DFT results

At the DFT (r2SCAN) level, antipolar orthorhombic Pbca Hf0.5Zr0.5O2 with a magnesium cation fraction of 6.25% and a compensating oxygen-vacancy concentration of 3.12% of O sites (in-plane cell vectors of the polar phase's (001) plane scaled by -2% biaxial strain, own orientation of lowest energy, one special quasi-random Hf15Zr15Mg2O62 cell) (remark: not checked against measurements) shows a calculated E_gap (counting any defect levels) of 4.2 eV.
According to hybrid DFT (HSE06), Ta on Zr's site in monoclinic ZrO2 (P21/c) (net spin 0 μB at charge +1 and 1 μB at charge 0) (remark: the host also self-traps holes; such values missed their lab check) has a luminescence band width at 0 K for capture of a hole by the defect with charge 0 of 0.55 eV.